First-principles data

Compound  Case  Functional  Remark  Onset of the O K-edge absorption (where the cross-section reaches 0.25 Mb) [eV]  Centroid of the O K-edge absorption (over 528 to 548 eV) [eV]  Peak energy of the O K-edge absorption (1st of 3 peaks) [eV]  Peak energy of the O K-edge absorption (2nd of 3 peaks) [eV]  Peak energy of the O K-edge absorption (3rd of 3 peaks) [eV]
InGaZnO4 in the amorphous phase  O atom (of a hydroxyl; neighbours In at 2.12 Å (which has 6 O), In at 2.13 Å (6 O); H at 0.963 Å; 0.96 Å from the defect) at interstitial H (charge +1; as a hydroxyl; nearest metals In at 2.6 Å, In at 2.7 Å, Ga at 3.0 Å, Ga at 3.0 Å and Zn at 3.4 Å), 1 eV broadening, energy scale calibrated to ZnO's measured peak  r2SCAN with a full core hole  such values missed their lab check; a learned potential made the glass  533.03  539.56  534.6  539.4  545.3